Simulation summary

- bare Al(111) slab, surface Al atom (bonded to 6 Al, and to N of the adsorbate; 0.6 Å above the adsorbate-free surface's top heavy atom; one of 2 alike) beside intact adsorbed Zr(NMe2)4, surface coverage 0.91 nm⁻²: r2SCAN+rVV10 shortest Al-Al bond distance 2.84 angstrom, longest Al-Al bond distance 2.91 angstrom, d(Al–N_ads) 1.97 angstrom